{"formula": "glassy In2O3", "case": "O atom (bonded to 3 In; to 4 In without the defect; 3.90 Å from the defect) at an O vacancy (charge +2; the missing O was bonded to 4 In; nearest metals In at 2.1 Å, In at 2.2 Å, In at 2.3 Å, In at 2.7 Å and In at 3.5 Å)", "xc": "HSE06 on r2SCAN geometries", "remark": "such values missed their lab check; a learned potential made the glass; the structure isn't a minimum in HSE06; includes a lasting rearrangement of the glass", "quadrupole coupling C_Q of ¹⁷O [MHz]": -2.19}
{"formula": "InGaZnO4 in a low-density amorphous state at 4.75 g/cm³", "case": "O atom (bonded to 2 Ga and 1 Zn; 3.84 Å from the defect) at an O vacancy holding one H (charge +1; as H on metal; the missing O was bonded to 1 In, 1 Ga and 1 Zn; nearest metals Zn at 1.8 Å, Ga at 2.2 Å, In at 2.2 Å, Ga at 3.2 Å and Zn at 3.7 Å)", "xc": "HSE06 on r2SCAN geometries", "remark": "such values missed their lab check; a learned potential made the glass", "quadrupole coupling C_Q of ¹⁷O [MHz]": 5.41}
{"formula": "amorphous Ga2O3", "case": "O atom (bonded to 3 Ga at 1.84 to 2.02 Å), defect-free, quenched sample 3", "xc": "r2SCAN meta-GGA", "remark": "such values missed their lab check; a learned potential made the glass", "quadrupole coupling C_Q of ¹⁷O [MHz]": 4.85, "field-gradient asymmetry η": 0.75}
{"formula": "amorphous In-Ga-Zn oxide (In:Ga:Zn = 4:2:3)", "case": "O atom (bonded to 2 In, 1 Ga and 1 Zn; 2.92 Å from the defect) at an O vacancy holding one H (charge -1; as H on metal; the missing O was bonded to 2 In and 2 Zn; nearest metals Zn at 1.8 Å, Zn at 1.9 Å, In at 2.1 Å, In at 2.5 Å and Zn at 3.6 Å)", "xc": "LAK on r2SCAN geometries", "remark": "such values missed their lab check; a learned potential made the glass; it may ionize in a larger cell; metals trap two of the electrons, and in HSE06 such forms are almost never as stable as charge +1", "quadrupole coupling C_Q of ¹⁷O [MHz]": -2.29}
{"formula": "amorphous InGaZnO_x (In/Ga/Zn molar ratio 1/3/2)", "case": "O atom (bonded to 1 In and 2 Zn; 3.05 Å from the defect) at an O vacancy (charge +2; the missing O was bonded to 1 In, 1 Ga and 1 Zn; nearest metals Zn at 2.4 Å, In at 2.9 Å, Ga at 3.2 Å, Ga at 3.3 Å and Ga at 3.4 Å)", "xc": "HSE06 on r2SCAN geometries", "remark": "such values missed their lab check; a learned potential made the glass", "quadrupole coupling C_Q of ¹⁷O [MHz]": 4.56}
{"formula": "amorphous In-Ga-O with In:Ga = 3:1", "case": "O atom (bonded to 2 In and 1 Ga; 3.10 Å from the defect) at an O vacancy holding two H (charge 0; as two H on metals; the missing O was bonded to 1 In and 2 Ga; nearest metals Ga at 1.8 Å, In at 2.2 Å, Ga at 2.5 Å, Ga at 2.9 Å and Ga at 3.5 Å)", "xc": "LAK on r2SCAN geometries", "remark": "such values missed their lab check; a learned potential made the glass", "quadrupole coupling C_Q of ¹⁷O [MHz]": -4.98}
{"formula": "amorphous InGaZnO_x (In/Ga/Zn molar ratio 5/1/6)", "case": "O atom (bonded to 4 Zn at 1.89 to 2.14 Å), defect-free, melt-quenched sample 1", "xc": "LAK on r2SCAN geometries", "remark": "such values missed their lab check; a learned potential made the glass", "quadrupole coupling C_Q of ¹⁷O [MHz]": -2.71}
{"formula": "amorphous InGaZnO_x (In/Ga/Zn molar ratio 1/1/2)", "case": "O atom (bonded to 2 Ga and 1 Zn at 1.79 to 1.94 Å), defect-free, melt-quenched sample 1", "xc": "r2SCAN with semicore states", "remark": "such values missed their lab check; a learned potential made the glass", "quadrupole coupling C_Q of ¹⁷O [MHz]": 4.41}
{"formula": "amorphous InGaZnO_x (In/Ga/Zn molar ratio 3/1/2)", "case": "O atom (bonded to 3 In and 1 Zn at 1.93 to 2.15 Å), defect-free, melt-quenched sample 7", "xc": "r2SCAN meta-GGA", "remark": "such values missed their lab check; a learned potential made the glass; the sign means little, as η is near 1", "quadrupole coupling C_Q of ¹⁷O [MHz]": 0.38, "field-gradient asymmetry η": 0.90}
{"formula": "amorphous InGaZnO_x (In/Ga/Zn molar ratio 2/1/3)", "case": "O atom (bonded to 1 In and 3 Zn; 3.55 Å from the defect) at interstitial H (charge -1; as a hydroxyl; nearest metals Ga at 2.4 Å, Zn at 2.5 Å, Zn at 2.5 Å, In at 2.5 Å and Zn at 2.6 Å)", "xc": "LAK on r2SCAN geometries", "remark": "such values missed their lab check; a learned potential made the glass; it may ionize in a larger cell; metals trap two of the electrons, and in HSE06 such forms are almost never as stable as charge +1; includes a lasting rearrangement of the glass", "quadrupole coupling C_Q of ¹⁷O [MHz]": -2.42}
{"formula": "amorphous InGaZnO_x (In/Ga/Zn molar ratio 1/2/1)", "case": "O atom (bonded to 3 Ga; 2.96 Å from the defect) at interstitial H (charge -1; as a hydroxyl; nearest metals Zn at 2.5 Å, Zn at 2.5 Å, Zn at 2.5 Å, Ga at 3.2 Å and Ga at 3.2 Å)", "xc": "HSE06 on r2SCAN geometries", "remark": "such values missed their lab check; a learned potential made the glass; metals trap two of the electrons, and in HSE06 such forms are almost never as stable as charge +1; includes a lasting rearrangement of the glass", "quadrupole coupling C_Q of ¹⁷O [MHz]": 5.83}
{"formula": "amorphous InGaZnO_x (In/Ga/Zn molar ratio 2/1/2)", "case": "O atom (bonded to 1 In, 1 Ga and 2 Zn at 1.84 to 2.27 Å), defect-free, melt-quenched sample 1", "xc": "LAK on r2SCAN geometries", "remark": "such values missed their lab check; a learned potential made the glass", "quadrupole coupling C_Q of ¹⁷O [MHz]": -3.77}
{"formula": "amorphous In-Ga oxide (In:Ga = 1:2)", "case": "O atom (bonded to 3 Ga; 3.94 Å from the defect) at interstitial H (charge -1; as H on metal; nearest metals In at 1.8 Å, Ga at 1.9 Å, Ga at 3.2 Å, In at 3.3 Å and Ga at 3.7 Å)", "xc": "HSE06 on r2SCAN geometries", "remark": "such values missed their lab check; a learned potential made the glass; usually not the lowest form at this charge", "quadrupole coupling C_Q of ¹⁷O [MHz]": 6.91}
{"formula": "amorphous InGaZnO_x (In/Ga/Zn molar ratio 1/1/4)", "case": "O atom (bonded to 1 Ga and 3 Zn; 2.92 Å from the defect) at an O vacancy holding one H (charge +1; as H on metal; the missing O was bonded to 4 Zn; nearest metals Zn at 1.9 Å, Zn at 2.1 Å, Zn at 2.4 Å, Zn at 2.8 Å and Zn at 2.9 Å)", "xc": "HSE06 on r2SCAN geometries", "remark": "such values missed their lab check; a learned potential made the glass", "quadrupole coupling C_Q of ¹⁷O [MHz]": 2.35}
{"formula": "amorphous In-Ga-Zn oxide (In:Ga:Zn = 1:3:6)", "case": "O atom (bonded to 2 Ga and 2 Zn; 3.80 Å from the defect) at interstitial H (charge -1; as a hydroxyl; nearest metals Zn at 2.4 Å, Zn at 2.4 Å, Zn at 2.6 Å, Ga at 2.7 Å and Ga at 2.8 Å)", "xc": "r2SCAN meta-GGA", "remark": "such values missed their lab check; a learned potential made the glass; metals trap two of the electrons, and in HSE06 such forms are almost never as stable as charge +1; includes a lasting rearrangement of the glass", "quadrupole coupling C_Q of ¹⁷O [MHz]": 2.88, "field-gradient asymmetry η": 0.58}
{"formula": "amorphous InGaZnO_x (In/Ga/Zn molar ratio 2/3/1)", "case": "O atom (bonded to 2 In and 1 Ga; 3.19 Å from the defect) at an O vacancy holding two H (charge +2; as one H on metal and a hydroxyl; the missing O was bonded to 1 In and 2 Ga; nearest metals Ga at 2.0 Å, In at 2.0 Å, Ga at 2.5 Å, Zn at 3.5 Å and Ga at 3.5 Å)", "xc": "r2SCAN meta-GGA", "remark": "such values missed their lab check; a learned potential made the glass", "quadrupole coupling C_Q of ¹⁷O [MHz]": 5.11, "field-gradient asymmetry η": 0.23}